Computed values

1. hexagonal GaN, Li(i), net charge +1 e: HSE06 hybrid DFT Li–N distance (4th nearest N atom) 2.58 Å, k_stretch(Li–N) for the 4th nearest N -1.0 eV/Å²